DFT results

optB86b-vdW run on monoclinic Ta₂CrTe₆ (tantalum chromium telluride) (C2/m, monoclinic) finished: DOS within ~0.2 eV of E_F = 0.667 states/eV per atom, spin polarization around the Fermi energy = 15.58 %, largest on-site spin moment = 2.836 μB
r²SCAN+rVV10 run on hexagonal La₂PdAs₂ (lanthanum palladium arsenide) (P6₃/mmc, hexagonal), 1.5 GPa finished: DOS within ~0.2 eV of E_F = 0.184 states/eV per atom